Computed values

AgBiO2 (P21/m)
functional: r2SCAN+rVV10
computed SOC-corrected minimum direct gap: 2.05 eV

RbTa(PO4)2 (C2/m)
functional: r²SCAN
computed SOC-corrected minimum direct gap: 3.98 eV

CaHfO3 (R-3)
functional: r²SCAN
computed SOC-corrected minimum direct gap: 5.71 eV

Ag2SnTe2S (Cmc21)
functional: r2SCAN+rVV10
computed SOC-corrected minimum direct gap: 0.19 eV